- zinc-blende AlP(110) surface in F-43m: r2SCAN surface energy 1.04 J/m²
- HoRh3As2(100) surface in C2/m: r2SCAN surface energy 1.43 J/m²